| Compound | Symmetry | Case | Method | Computed band gap [eV] |
|---|---|---|---|---|
| Cu2TiSe2Te | Imm2 | +3% (001) biaxial strain | HSE06 | 1.2 |
| V6C3P | R3 | - | PBEsol+DMFT | 0.0 |
| Mo3S5Se | P3m1 | - | DD-r2SCANH | 1.0 |
| Pb7STe6 | C2/m | -0.5% (001) biaxial strain | r2SCAN | 0.9 |